compound; symmetry; system; method; remark; E_form [eV]
YHf2Zr3N6; P-1; neutral Zr vacancy (site 2 of 2), 36-atom cell, from the pure elements; GGA-PBEsol; -; 3.15
CaAu4Al8Si; P4mm, #99; neutral missing gold atom (site 3 of 4), 28-atom supercell, elemental reference states; AM05; doubtful: it includes the strain energy of another functional's geometry; 2.99
Ca2AgIn5; I4/mmm; neutral In vacancy (next to 4 Ca and 8 In), 32-atom cell, from the pure elements; LDA; doubtful: it includes the strain energy of another functional's geometry; 1.13
Ag2HgGeS2Se2; C2, #5; neutral sulfur antisite on the selenium site, 32-atom supercell, elemental reference states; SevenNet-l3i5+D3(BJ) (machine-learned potential); -; -0.21
Li5PS; P4/mmm; neutral S vacancy, 56-atom cell, from the pure elements; GGA-PBEsol; -; 4.36
In2Ga2S3Se; R3m; neutral In vacancy (site 2 of 2), 32-atom cell, from the pure elements; r2SCAN+D4; -; 3.07
Cd2STe; P3m1, #156; neutral missing tellurium atom (site 2 of 3), 36-atom supercell, elemental reference states; HSE; doubtful: two programs disagree under PBEsol; 2.31
Ga3Al2P2Sb3; R3m; neutral Sb-on-Ga antisite (next to 1 P and 3 Sb), 30-atom cell, from the pure elements; PET-OMat-S (machine-learned potential); -; 2.01
WTi2C2Si; P3m1, #156; neutral hydrogen interstitial defect, 48-atom supercell, elemental reference states; r2SCAN+D3(BJ)+SOC; doubtful: it includes the strain energy of another functional's geometry; 0.47
NaBaHgSb; F-43m, #216; neutral missing barium atom, 32-atom supercell, elemental reference states; r2SCAN+rVV10; doubtful: it includes the strain energy of another functional's geometry; 3.52
Ni2CuSn; P4/mmm; neutral Ni vacancy, 32-atom cell, from the pure elements; GGA-PBEsol; -; 0.88
Hf4Nb2Al3C3; C2/c, #15; neutral native carbon interstitial, 24-atom supercell, elemental reference states; OFR2; doubtful: it includes the strain energy of another functional's geometry; 0.96
Ti2TaSn; P4_2/mmc, #131; neutral missing tin atom, 32-atom supercell, elemental reference states; PET-OMAD-S (machine-learned potential); -; 4.09
Y3RhGa3Si2; P31m, #157; neutral native yttrium interstitial, 27-atom supercell, elemental reference states; vdW-DF3-opt1; doubtful: it includes the strain energy of another functional's geometry; 4.95
RbLi2F3; I4/mmm; neutral F vacancy (4-fold site), 30-atom cell, from the pure elements; HSE; doubtful: it includes the strain energy of another functional's geometry; 6.93
cubic magnesium germanide; -; neutral germanium antisite on the magnesium site, Ge-rich limit, 24-atom supercell; LDA; -; 0.75